| Formula | Space group | Functional | Remark | Result |
|---|---|---|---|---|
| CuFeRh4O8 | F-43m | HSE | - | maximum local moment m_max 3.85 Bohr magnetons; magnetisation μ_0M 0.38 T; energetic preference for ferromagnetism over the lowest-lying alternative ordering 2 meV per magnetic atom |
| vanadium dioxide(M) | - | r2SCAN+U+rVV10 | the magnetic order is undecided | maximum local moment m_max 0.82 Bohr magnetons; magnetisation μ_0M 0.40 T; energetic preference for ferromagnetism over the lowest-lying alternative ordering 0.3 meV per magnetic atom |
| CuMn3F8 | P1 | r2SCAN+U | - | maximum local moment m_max 4.30 Bohr magnetons; magnetisation μ_0M 0.00 T; energetic preference for ferromagnetism over the lowest-lying alternative ordering -28 meV per magnetic atom |
| CoTiW2S6 | Cmcm | r2SCAN+rVV10 | - | maximum local moment m_max 1.71 Bohr magnetons; energetic preference for ferromagnetism over the lowest-lying alternative ordering -73 meV per magnetic atom |